Simulation summary

- antifluorite Li2Te: r²SCAN (remark: without LO-TO splitting) highest optical phonon frequency at Γ 301 cm^-1
- BiIn2S4 (space group Imma): r2SCAN+rVV10 (remark: has imaginary modes; without LO-TO splitting) highest optical phonon frequency at Γ 292 cm^-1
- GdBi2O4Br (space group P4/mmm): r²SCAN (remark: without LO-TO splitting) highest optical phonon frequency at Γ 534 cm^-1
- alpha-Ti2Se: r²SCAN (remark: without LO-TO splitting) highest optical phonon frequency at Γ 326 cm^-1